DFT results

GaN (P63mc), recoiling Ga atom, wurtzite structure, bonded to 4 N, 192-atom cell at 0 K, kicked along [0.78 0.11 -0.89 -1], 52° from pointing at a bonded neighbour, on a line that passes 1.1 Å from the Ga atom 4.4 Å ahead, one trajectory after a recoil of 29.7 eV / PBEsol on r2SCAN geometries (remark: not checked against measurements) / trajectory's peak potential energy above that of the defect-free crystal 21.78 eV
Si2N2O, PKA on the Si sublattice, sinoite structure, c < b < a, PKA bonded to 3 N and 1 O, 200-atom cell, 0 K, recoil along [-0.25 0.69 1], 46° from the nearest bond direction, impact parameter 0.5 Å to the O atom 3.3 Å ahead, single trajectory at E_PKA = 46.9 eV / HSE06 on r2SCAN geometries (remark: not checked against measurements) / trajectory's peak potential energy above that of the defect-free crystal 35.38 eV